Calculated properties

Compound	Space group	observed	Theory	Remark	Result
tetragonal YPt5Sb	P4/mmm	-	DFT (r2SCAN)	-	colour CIELAB (L*) 85; colour CIELAB (a*) -3; colour CIELAB (b*) 4; colour CIELAB (C*) 5
tetragonal Ca2CuO2I2	I4/mmm	-	r2SCAN+rVV10	-	volume 21.1 Å³ per atom
orthorhombic SrLa2Te4	Cmcm	-	r2SCAN+rVV10	-	mean electron effective mass 0.61 electron masses
triclinic NaBiP2S6	P1	-	DFT (r2SCAN)	-	nearest neighbours (P–S) 2.00 Å; nearest neighbours (Bi–S) 2.77 Å; nearest neighbours (Na–S) 2.87 Å
tetragonal Ni5Si3	I4cm	-	DFT (r2SCAN)	-	width of hyperbolic range 0.00 eV; mean interband ε2 from 800 to 2500 nm 31
triclinic C6H6Cl2CuN4	P-1	-	r2SCAN+rVV10	-	formation energy -0.04 eV per atom
trigonal Ba6N3IBr2	P-3m1	-	r2SCAN+rVV10	-	electron mass (in the ab plane) 0.53 m_e; electron mass (along c) 0.83 m_e
tetragonal Sr2PtAu3Ge4	P-4m2	-	DFT (r2SCAN)	-	states at the Fermi level per eV per atom of its element (Sr 4d) 0.41; states at the Fermi level per eV per atom of its element (Pt 5d) 0.45; states at the Fermi level per eV per atom of its element (Au 5d) 0.14; states at the Fermi level per eV per atom of its element (Ge 4s) 0.081; states at the Fermi level per eV per atom of its element (Ge 4p) 0.51
hexagonal Ta4C2SbP	P-6m2	-	DFT (r2SCAN)	-	states at the Fermi level per eV per atom of its element (Ta 5d) 0.65; states at the Fermi level per eV per atom of its element (C 2p) 0.084; states at the Fermi level per eV per atom of its element (Sb 5s) 0.021; states at the Fermi level per eV per atom of its element (Sb 5p) 0.25; states at the Fermi level per eV per atom of its element (P 3p) 0.093
cubic ScZrMn4	F-43m	-	DFT (r2SCAN)	-	unscreened plasma energy of free electrons 2.88 eV; lowest plasmon 8.01 eV; plasmonic quality −ε1/ε2 at 633 nm 0.07; sunlight absorbed by an opaque piece 42 %; daylight through a 10 nm film 24 %; mean interband ε2 from 800 to 2500 nm 41
orthorhombic La2RuSn4	Amm2	-	DFT (r2SCAN)	-	nearest neighbours (Ru–Sn) 2.58 Å; nearest neighbours (Sn–Sn) 3.04 Å; nearest neighbours (La–Sn) 3.30 Å
monoclinic CaLa3Mn4O10	Pc	-	r2SCAN+U	-	net magnetic moment 0.00 μB per atom
W2NiB2	Immm	-	DFT (r2SCAN)	metallic, and in good metals electrons carry most of the heat	electronic thermal conductivity by Wiedemann Franz at 300 K 31 W/(m K); bulk over shear modulus 1.66; longitudinal sound speed 6.57 km/s; transverse sound speed 3.80 km/s; mean sound speed 4.21 km/s; Debye temperature 578 K; minimum lattice thermal conductivity 1.7 W/(m K)
rhombohedral CsBiBe2Br8	R-3	-	r2SCAN+rVV10	-	electron density of states mass 5.2 m_e; effective density of conduction states at 300 K 3e+20 per cm³; distance to the next conduction band 0.00 eV; hole mass 5.7 m_e; hole density of states mass 12 m_e; effective density of valence states at 300 K 1.1e+21 per cm³
tetragonal Cs4PaO5	I4	-	r2SCAN+rVV10	-	field gradient Vzz (Cs) 11.2 ×10²¹ V/m²; field gradient's asymmetry (Cs) 0.78; quadrupole coupling size (Cs) 0.932 MHz; highest NQR line (Cs) 0.187 MHz
tetragonal Ba2Sr2Sb2O	I4/mmm	-	r2SCAN+rVV10	-	volume 32.7 Å³ per atom
monoclinic CoGaF5	C2/c	-	r2SCAN+U	-	mean Bader basin volume (Co) 9.5 Å³; mean Bader basin volume (Ga) 6.4 Å³; mean Bader basin volume (F) 13.7 Å³
rhombohedral KTl2SbBr6	R3	-	r2SCAN+rVV10	-	mean electron effective mass 1.70 electron masses
Ca2PtGa7	P-4m2	-	DFT (r2SCAN)	-	unscreened plasma energy of free electrons 5.04 eV; least unscreened plasma energy over polarisations 3.09 eV; lowest plasmon 13.74 eV; plasmonic quality −ε1/ε2 at 633 nm 0.01; sunlight absorbed by an opaque piece 38 %; daylight through a 10 nm film 15 %
monoclinic Cs2U4Nb4O23	Cm	-	DFT (r2SCAN)	-	formation energy -3.07 eV per atom
orthorhombic PdAsS	Pmn2_1	-	DFT (r2SCAN)	-	electrons per atom (filled shells, Pd 4d) 9.0; band centre from the Fermi level (filled shells, Pd 4d) -3.87 eV; electrons per atom (filled shells, As 4s) 1.7; band centre from the Fermi level (filled shells, As 4s) -11.31 eV; electrons per atom (filled shells, As 4p) 3.1; band centre from the Fermi level (filled shells, As 4p) -4.32 eV
orthorhombic BaMg4Pd	Pmma	-	DFT (r2SCAN)	-	nearest neighbours (Mg–Pd) 2.67 Å; nearest neighbours (Ba–Pd) 3.29 Å
rhombohedral Li2ReCl6	R-3	-	r2SCAN+rVV10	-	largest spin moment within a sphere 1.83 μB
ScTi2AlC	P4/mmm	-	DFT (r2SCAN)	-	formation energy -0.64 eV per atom
orthorhombic CaMnGa4	Pmma	-	DFT (r2SCAN)	-	net magnetic moment 0.00 μB per atom
trigonal BaZn(SO4)2	P-3	-	DFT (r2SCAN)	-	distance to the next valence band 0.00 eV
monoclinic C5H11NO	P2_1/c	-	r2SCAN+rVV10	-	formation energy -0.32 eV per atom
cubic La2Sn2O7	Fd-3m	band gap 4.5 eV (pyrochlore)	GW (G₀W₀@r2SCAN)	-	computed band gap 4.91 eV
CoIn2Te4	I-42m	-	r2SCAN+rVV10	-	sizes of spin moments (with spin-orbit coupling, Co) 2.30 μB
Ba3Mg2In	Cmmm	-	DFT (r2SCAN)	-	elastic constant (C11) 40.7 GPa; elastic constant (C12) 1.4 GPa; elastic constant (C13) 14.8 GPa; elastic constant (C22) 40.7 GPa; elastic constant (C23) 14.5 GPa; elastic constant (C33) 27.3 GPa
HfTiB4	P6/mmm	-	DFT (r2SCAN)	-	field gradient Vzz (Hf) 11.4 ×10²¹ V/m²; field gradient's asymmetry (Hf) 0.00; quadrupole coupling size (Hf) 932 MHz; highest NQR line (Hf) 200 MHz; field gradient Vzz (Ti) 1.64 ×10²¹ V/m²; field gradient's asymmetry (Ti) 0.00
tetragonal K2FeF4	I4/mmm	-	r2SCAN+U	-	bulk over shear modulus 2.34; longitudinal sound speed 4.95 km/s; transverse sound speed 2.58 km/s; mean sound speed 2.89 km/s; Debye temperature 341 K; minimum lattice thermal conductivity 0.89 W/(m K)